First-principles data

| crystal | system | theory | remark | Bader charge on the reacting W atom in the transition state [e] | Bader charge on the reacting Cl atom in the transition state [e] |
|---|---|---|---|---|---|
| silanol-terminated SiO₂(101) in the α-cristobalite structure, αOH = 4.9 OH/nm² (single silanols only) | reaction O-WCl4* + H2O2 → O-WCl3(OOH)* + HCl (co-reactant's ligand exchange; following O-H* + WCl5 → O-WCl4* + HCl; the grafted W is bonded to one O and one OH of the surface), 1.63 nm² surface cell | r²SCAN+rVV10 | the saddle may be that of another motion | 2.50 | -0.42 |